| Formula | Space group | Theory | Result |
|---|---|---|---|
| Ga2PAs | P3m1 | PBE | lowest zone-center optical phonon frequency (negative if imaginary) 53.49 cm-1 |
| Sn4SSeTe6 | P3m1 | rev-vdW-DF2 | volume per atom 29.6 A^3/atom |